WC gives Fe$_{2}$Ni [Fd$\bar{3}$m] (remark: doubtful: it includes the strain energy of another functional's geometry) a relative energy E$_{rel}$ (reference: Cmme structure) of 159.2 meV per atom.